crystal	space group	system	theory	CBM effective mass [m0]
AlInPBr	Pm	SL with (m, n) = (2, 2)	PBEsol	0.34
CuAu-ordered GaP0.5As0.5	-	-	r²SCAN+rVV10	0.32
CsAuO	Cmcm	-	r2SCAN	0.92
3R-MoSSe	R3m	-	r²SCAN+rVV10	0.63
SnSSe	I212121	-	LDA	0.35
SbSI	Pnma	-	PBE+D3(BJ)	0.33
cubic HfO2	Fm-3m	-	revPBE	0.84
cubic MgAgF3	-	-	PBEsol	0.45
2H delafossite CuGaO2	-	-	PBEsol	0.48
In2AlGaO6	P-3m1	SL with (m, n) = (2, 2)	PBEsol	0.26
Pb2Cd2Se2TeS	Pc	SL with (m, n) = (2, 2)	r2SCAN	0.21
SnGeSi2O8	Pm	SL with (m, n) = (2, 2)	r2SCAN	0.35